Computed values

formula  case  functional  remark  formation plus migration energy for long-range diffusion, from the lowest-energy site, charge state +1 [eV]
interstitial H in a non-crystalline In-Ga-Zn mixed oxide (In:Ga:Zn = 3:1:2 by moles of metal)  model 6 (168 atoms/cell), Fermi level at EC, reservoir ½H2  HSE06 (relaxed in HSE06)  a learned potential made the glass; the activation energy is too high, to judge by measurements; the highest saddle's energy is only estimated; corrected for the glass's own relaxation  0.01